First-principles data

r²SCAN predicts that W2MoN3 in Imm2 (+1.2% biaxial strain in the (001) plane) has a mean atomic volume of 10.4 Å³ per atom.